When a single molybdenum adatom on W(110) whose surface layer is a quarter Ti is calculated with r2SCAN+rVV10 (remark: the added element's arrangement is assumed), the adatom–W bond length (shortest) at the lowest-barrier diffusion transition state is 2.34 angstrom, the zTS − z_top(clean) for the lowest-barrier hop is 1.75 angstrom, the net Bader charge at the saddle point of the lowest-energy hopping path is -0.19 e and the absolute Hirshfeld spin moment of the adatom at the saddle point of the easiest hop is 0.00 μ_B.